r2SCAN+rVV10 gives the reaction Mo(PhEt)2 → MoC8H10(H)* + C8H10* (addition of the surface's O-H to its PhEt ligand and its Mo, with what it took from the surface in brackets, in which further bonds part too; Mo(PhEt)2 = bis(ethylbenzene)molybdenum) on O-terminated TiN(111) with 1 ML O on the sites of the next N layer and H on 1/3 of the O atoms (simulation cell cross-section 1.62 nm²) (remark: not checked against measurements) a reaction energy (from the separated reactants to the adsorbed products, with the surface annealed) of -1.37 eV.
r2SCAN+rVV10 gives the reaction [C3H4F3S]* + Hf(NMe2)4 → NMe2* + [C3H4F3S]Hf(NMe2)3 (Hf(NMe2)4 = tetrakis(dimethylamido)hafnium) at a full inhibitor layer of CF3C2H4SH (bound by CF3C2H4SH + OH* → C3H4SF3* + H2O; 3.3 per nm²) on amorphous HfO2 with 6.7 OH per nm² (1.19 nm² cell) (remark: not checked against measurements; one patch of a glass that a learned potential made) a reaction energy (from the separated reactants to the adsorbed products) of -0.76 eV and a reaction energy (from the separated reactants to the separated products) of 0.05 eV.
rev-vdW-DF2//r2SCAN+rVV10 predicts that the reaction Rh(acac)3 → C15H20O6Rh* + H* (by C-H scission; Rh(acac)3 = tris(acetylacetonato)rhodium) on bare Ru(0001) slab (simulation cell cross-section 1.57 nm²) (remark: not checked against measurements) has a reaction energy (from the separated reactants to the adsorbed products, with the surface annealed) of -3.40 eV.
HSE06-D3(BJ)//r2SCAN+rVV10 gives the reaction O-H* + Cu(hfac)2 → O-Cu(hfac)* + Hhfac (Cu(hfac)2 = bis(hexafluoroacetylacetonato)copper) at a full inhibitor layer of (dimethylamino)trimethylsilane (bound by SiMe3(NMe2) + H* → SiC3H9* + C2H7N; 0.7 per nm²) on methylated amorphous SiO2 (a model of SiOCH), with 2.8 Si-CH3 and 1.4 OH per nm² (1.45 nm² cell) (remark: not checked against measurements; one patch of a glass that a learned potential made; the slab may have a lower form) a reaction energy (from the separated reactants to the separated products) of 1.13 eV.